First-principles data

Task: estimate the r2SCAN meta-GGA result for LiRhBi2 (P-3m1).
Answer: crystallographic density D_x 9.67 g/cm3, energy relative to competing phases 42 meV per atom, cohesion energy 3.21 eV atom⁻¹ and Fermi-level density of states 0.51 per eV per atom